Computed values

Within r²SCAN, the rhombohedral BeSiO₃ (11-26) surface (space group R-3c) is found to have an IP of 7.86 eV. LaMgCo (space group Cmcm) was studied in r²SCAN, where its K0 equals 42 GPa.